Calculations on a neutral missing Ga atom (V_Ga) (3-fold site) in Ba₂Sr₃Ga₅Sn [P6̄m2] (33 atoms/cell) with r2SCAN meta-GGA yield a mean density of states in a window of roughly ±0.4 eV centred on E_F of 0.292 states/eV per atom.
Calculations on P substituting for Sb (site 2 of 3) in In6Ga2As5Sb3 [Cm] (1 in 6) with HSE06 hybrid DFT yield a substitution energy of 0.0 eV.
Calculations on GaAl₄B₃N₈ [Cm] with rev-vdW-DF2 yield a calculated maximum gap around the Fermi energy of 4.188 eV and a calculated HOMO-LUMO gap of 4.188 eV.
With r2SCAN meta-GGA, we obtain for the SrZrPt₂(110) surface [P4/mmm] (12.0 Å thick film) a surface energy per unit area of 0.9 J/m².
With HSE06 hybrid DFT, we obtain for a free-standing 2D crystal of CrSeBr a calculated maximum gap around the Fermi energy of 1.177 eV, a calculated HOMO-LUMO gap of 1.177 eV and a highest spin moment of any atom of 3.109 μ_B.
With HSE06 hybrid DFT, we obtain for 2H delafossite CuAlO₂ a calculated maximum gap around the Fermi energy of 3.499 eV and a calculated HOMO-LUMO gap of 3.499 eV.
With DD-RSH-CAM, we obtain for MgBe₂Se₃ [Cc] a calculated maximum gap around the Fermi energy of 4.172 eV and a calculated HOMO-LUMO gap of 4.172 eV.
With r²SCAN+SOC, we obtain for a neutral missing Te atom (V_Te) (next to 1 Ag, 2 Ge and 3 La) in LaAgGeTe₃ [P2₁/m] (24 atoms per supercell, pure elements as reference) (remark: doubtful: it includes the strain energy of another functional's geometry) a defect formation energy of 2.4 eV.
With HSE06 hybrid DFT, we obtain for a neutral H interstitial in Ge8S3Te5 [Pm] (32-atom cell) a calculated HOMO-LUMO gap of 0.000 eV.
With HSE06+D3(BJ), we obtain for a neutral Pt-on-Hf antisite (Pt_Hf) (next to 6 S) in Hf₂PtS₄Se₂ [P3m1] (36 atoms per supercell, pure elements as reference) (remark: doubtful: it includes the strain energy of another functional's geometry) a defect formation energy of 5.2 eV.
Calculations on the CdZn₂O₃(010) surface [Cc] (10.1 Å thick film) with GGA-PBEsol yield an electron affinity (EA) of 5.0 eV.
With PET-OMAD-S (machine-learned potential), we obtain for ScAlGe [C2/m] a bulk modulus B of 88 GPa.
With PET-OMat-S (machine-learned potential), we obtain for the FeIr₄Rh₃(010) surface [C2/m] (6.7 Å thick film) a surface energy per unit area of 2.6 J/m².
With HSE06 hybrid DFT, we obtain for the (001) surface of Ni5Cu4 [I4/mmm] (3.5 Å film) (remark: doubtful: it includes the strain energy of another functional's geometry) a surface energy per unit area of 1.3 J/m².
With r2SCAN meta-GGA, we obtain for a free-standing 2D crystal of ZrTiS₄ [P2/m] (1 monolayer) an E_vac − E_VBM of 6.4 eV.
Calculations on a neutral Cd-on-Sb antisite (Cd_Sb) in NaCdSb [P4/nmm] (24 atoms per supercell, pure elements as reference) with HSE06 hybrid DFT (remark: doubtful: it includes the strain energy of another functional's geometry) yield a defect formation energy of 1.8 eV.